We ran DFT-HSE06 on an ordered InP$_{0.5}$Sb$_{0.5}$(010) slab [Cm, No. 8] (10.9-Å-thick slab) and found that its ionization energy is 5.19 eV. When a 1T-Li$_2$NiO$_2$(0001) slab (14.8-Å-thick slab) is calculated with PBEsol+U, the ionization energy is 3.06 eV. We ran rVV10 on a sheet of GaSBr [Pmn21] (1 layer) and found that its ionization energy is 6.73 eV. When a Ca$_2$PbBr$_6$(10$\bar{1}$0) slab [P$\bar{3}$1m, No. 162] (12.6-Å-thick slab) is calculated with DFT-r2SCAN, the ionization energy is 6.71 eV.